With PET-OMat-S (machine-learned potential), we obtain for Hf3W in Immm a volume of 20.6 Å³/atom.

With TPSS, we obtain for tantalum(V) oxide in C2/m, #12 a median energy of the optical transitions of 7.129 eV.

With GLLB-SC, we obtain for Ba2 Cl2 P1 Tl1 in P-6m2, #187 (ε_[1-100] = -2.25%, uniaxial) a calculated smallest direct gap of 1.939 eV.

With MACE-MPA-0 (machine-learned potential), we obtain for Ga6 Ti5 in Cmmm, #65 a volume of 15.8 Å³/atom.